{"formula": "MnFe2", "sg": "P-3m1", "case": "-4.5% biaxial strain in the (0001) plane, other dimensions held", "xc": "r2SCAN", "lowest optical phonon at the zone centre (negative if imaginary) [cm⁻¹]": 169.2}
{"formula": "WTi3Si4", "sg": "Pmm2", "xc": "PET-MAD-S 1.6 (machine-learned potential)", "lowest optical phonon at the zone centre (negative if imaginary) [cm⁻¹]": 72.04}
{"formula": "Zn4SSe2Te", "sg": "P3m1", "xc": "LDA", "lowest optical phonon at the zone centre (negative if imaginary) [cm⁻¹]": 34.87}
{"formula": "trigonal CaMg2Bi2", "sg": "P-3m1, No. 164", "case": "+1% [1-100] uniaxial strain", "xc": "PET-OMat-S (machine-learned potential)", "lowest optical phonon at the zone centre (negative if imaginary) [cm⁻¹]": 51.85}
{"formula": "rhombohedral In2TeS", "sg": "R-3m, No. 166", "xc": "PET-OMat-S (machine-learned potential)", "lowest optical phonon at the zone centre (negative if imaginary) [cm⁻¹]": 15.35}
{"formula": "cubic KCaZrNbO6", "sg": "F-43m, No. 216", "xc": "PBEsol", "lowest optical phonon at the zone centre (negative if imaginary) [cm⁻¹]": -182.6}
{"formula": "cubic Sr2TiGeO6", "sg": "Fm-3m, No. 225", "xc": "SevenNet-l3i5 (machine-learned potential)", "lowest optical phonon at the zone centre (negative if imaginary) [cm⁻¹]": 56.49}
{"formula": "cubic BaZrO3", "case": "P = 9 GPa", "xc": "SevenNet-0 (machine-learned potential)", "lowest optical phonon at the zone centre (negative if imaginary) [cm⁻¹]": 107.1}
{"formula": "tetragonal ReRh", "sg": "P4/mmm, No. 123", "xc": "PET-OMAD-S (machine-learned potential)", "lowest optical phonon at the zone centre (negative if imaginary) [cm⁻¹]": 130.6}
{"formula": "rhombohedral InBPSb", "sg": "R3m, No. 160", "xc": "PET-OMat-S+D3(BJ) (machine-learned potential)", "lowest optical phonon at the zone centre (negative if imaginary) [cm⁻¹]": 69.13}
{"formula": "V2O5", "sg": "R-3m", "xc": "PBE", "lowest optical phonon at the zone centre (negative if imaginary) [cm⁻¹]": -47.59}
{"formula": "hexagonal Ta2Mo3C5", "sg": "P-6m2, No. 187", "xc": "SevenNet-l3i5 (machine-learned potential)", "lowest optical phonon at the zone centre (negative if imaginary) [cm⁻¹]": 70.66}
{"formula": "L12 Pt3Ga", "xc": "PBEsol", "lowest optical phonon at the zone centre (negative if imaginary) [cm⁻¹]": 94.40}
{"formula": "MgCu2 Laves phase", "case": "P = 20 GPa", "xc": "PBEsol", "lowest optical phonon at the zone centre (negative if imaginary) [cm⁻¹]": 108.8}
{"formula": "monoclinic ScAlO3", "sg": "C2/m, No. 12", "xc": "rigid-ion Morse (force field)", "lowest optical phonon at the zone centre (negative if imaginary) [cm⁻¹]": 118.3}
{"formula": "trigonal Sn2GePb", "sg": "P3m1, No. 156", "xc": "PBE", "lowest optical phonon at the zone centre (negative if imaginary) [cm⁻¹]": 22.78}